DFT results

| crystal | system | method | remark | result |
|---|---|---|---|---|
| the reaction NH3* → NH2* + H* on Rh(211) precovered with 1.7 hfac per nm² | 1.78 nm² cell, hfac: hexafluoroacetylacetonate | RPBE//rev-vdW-DF2 | the layer has a lower arrangement that the search missed; the search may have missed a lower arrangement of the layer | activation barrier from the adsorbed reactant 1.20 eV; reverse activation barrier from the separately adsorbed products 1.19 eV |
| reaction Al(N(CH$_{3}$)$_{2}$)3* → Al(N(CH$_{3}$)$_{2}$)2* + N(CH$_{3}$)$_{2}$* on Al/Ni-terminated NiAl(110) precovered with 6.1 Cl per nm² | slab area 1.64 × 10⁻¹⁴ cm² per cell | optB88-vdW//rev-vdW-DF2 | the same calculation in rev-vdW-DF2 missed its lab check on clean surfaces' barriers; the layer rearranges into a higher form than its reference, and a lower one may exist; the search may have missed a lower arrangement of the layer | activation barrier from the adsorbed reactant 0.87 eV; energy of the transition state relative to the gas-phase reactant -1.70 eV; energy of the transition state less that on the clean surface, both relative to the gas 0.28 eV |
| SiF$_{3}$N(CH$_{3}$)$_{2}$(a) → SiF$_{2}$N(CH$_{3}$)$_{2}$(a) + F(a) on CoSi$_{2}$(110)-Co/Si | - | RPBE//rev-vdW-DF2 | the saddle is mainly another motion than the bond's breaking; the reactant is unbound in this method, so this means little | activation barrier from the adsorbed reactant 0.77 eV |
| N$_{2}$H$_{4}$* → 2 NH$_{2}$* on Mo(110) with 2.3 EtCp/nm² preadsorbed | slab area 1.75 × 10⁻¹⁴ cm² per cell | rev-vdW-DF2 | this method missed its lab check on clean surfaces' barriers | activation barrier from the adsorbed reactant 0.29 eV; reverse activation barrier from the separately adsorbed products 3.10 eV |